Computed values

In experiments on TaB2 (P6/mmm), the resistivity is 32.5 μΩ cm (300 K).
Task: estimate the r2SCAN meta-GGA result for AlB2-type tantalum diboride.
Answer: phonon-limited resistivity at 300 K 12 μΩ cm

Task: estimate the WC result for Al2SrSi2 (P-3m1).
Answer: density of states within about 0.2 eV of the Fermi level 0.148 states/eV per atom